Crystal & Space group & Case & Theory & Result & measured \\
\hline
HfZrBi & P4/nmm & (001) surface & r2SCAN+rVV10 & work function Φ 4.79 eV & - \\
Cd MOF-74 with Mg on 3 of six sites and H on its rings & - & - & our DFT code (PBE-D3) & binding energy of PH3 70.7 kJ/mol; mass density 1.16 g/cc; limiting pore aperture 11 Å & - \\
HfO8PbSi2 & Pmma & - & DD-r2SCANH with spin-orbit coupling & calculated band gap 4.08 eV & - \\
indium-doped SnO with a dopant concentration of 10^19.7 cm⁻³, grown at 250 °C and anion share 1 & - & - & VASP (PBEsol with hybrid band edges) & base-10 logarithm of the hole concentration per cm³ 19.39; base-10 logarithm of the compensating charge per cubic centimeter 12.9 & - \\
Cl4GeSr & P21 & - & vdW-DF-cx & mass density 3.37 g/cc; formation energy ΔE_cp relative to the most competing phases -1 meV per atom & - \\
F5H4K & P4/nbm & - & r2SCAN+rVV10 & total magnetic moment per atom 0.00 μ_B/atom & - \\
nitrogen-doped Cu2O with a dopant concentration of 10^15 cm⁻³, grown at 600 °C and anion share 1 & - & - & our DFT code (r2SCAN) & base-10 logarithm of the compensating charge per cubic centimeter 13.69 & - \\
B2CIr2Pa & I4/mmm & H_i & r²SCAN & H binding energy (one added atom) -0.56 eV; excess volume of the cell with one added H atom over the pristine cell 2.3 Å³; ΔM_tot of the cell on adding one H atom -1.27 Bohr magnetons & - \\
HgPd3Te2 & P-3m1 & - & r2SCAN+rVV10 & total magnetic moment per atom 0.00 μ_B/atom & - \\
barium monosilicide (BaSi) & Pnma & (101) surface & RPBE & nitrogen adsorption energy calculated with the RPBE functional -0.97 eV & - \\
Na4SiO4 & C2/c & - & HSE06 & calculated band gap 4.91 eV & - \\
Cu2GaPt3 & P63/mcm & - & GGA-PBEsol & V/N 13.8 A^3/atom & - \\
CaPtSi3 & I4mm & - & r²SCAN & V/N 17.6 A^3/atom & - \\
orthorhombic silicon disulfide & - & neutral V_Si & r²SCAN & vacancy-induced change in total magnetic moment 0.00 Bohr magnetons & - \\
hexagonal close-packed osmium & - & - & GGA-PBE & mass density 22.13 g/cc; formation energy ΔE_cp relative to the most competing phases 1 meV per atom; atomization energy per atom 8.41 eV/atom; Fermi-level density of states 0.62 per eV per atom & density 22.58 g/cm³ (hexagonal, 293 K), cohesive energy 8.11 eV per atom (hcp, 298.15 K) \\
Al2F3H3 & P1 & - & r²SCAN & heat of formation -1.93 eV/atom & - \\